Calculations on calcium and hafnium co-doped GaN, hexagonal BN-like polymorph with planarity enforced, 8.33% and 8.33% of cation sites respectively (film constrained in plane to the (0001) net of the wurtzite phase, equibiaxial strain -2%, alloy modeled by one Ga40Ca4Hf4N48 SQS) with HSE06 on r2SCAN+rVV10 geometries (remark: not checked against measurements) yield a highest filled level relative to the wurtzite film's (aligned at the anions) of 0.07 eV and a lowest empty level relative to the wurtzite film's (aligned at the anions) of -0.15 eV.

Calculations on magnesium and titanium co-doped AlN, hexagonal BN-like polymorph with planarity enforced, 8.33% and 8.33% of cation sites respectively (film constrained in plane to the (0001) net of the wurtzite phase, equibiaxial strain -2%, alloy modeled by one Al40Mg4Ti4N48 SQS) with HSE06 on r2SCAN+rVV10 geometries (remark: not checked against measurements) yield a highest filled level relative to the wurtzite film's (aligned at the anions) of 1.32 eV and a lowest empty level relative to the wurtzite film's (aligned at the anions) of 0.33 eV.